Compound & Case & Functional & Remark & log10(k$_{f}$/s⁻¹) at 200 °C & log10(k$_{f}$/s⁻¹) at 300 °C & log10(k$_{f}$/s⁻¹) at 400 °C \\
\hline
dissociation of adsorbed RhF$_{6}$ into adsorbed RhF$_{5}$ and F on H-precovered Rh(111) (9.9 H atoms per nm²) & 1.01 nm² cell & harmonic transition-state theory on RPBE//rev-vdW-DF2 & may be too fast, as any rise to the separated fragments isn't counted & 5.7 & 7.0 & 7.9 \\